| crystal | space group | system | functional | mean phonon thermal conductivity for 20 nm grains at 300 K from the Boltzmann transport equation with a machine-learned interatomic potential and a modified mass for one atomic species [W m⁻¹ K⁻¹] |
|---|---|---|---|---|
| yttrium orthovanadate | I41/amd | temperature: 300, grain: 20, mass of: Y, mass: 45.0 | Boltzmann equation in PET-MAD, on a structure that the potential relaxed and DFT didn't, with Y's mass set to 45 | 5.45 |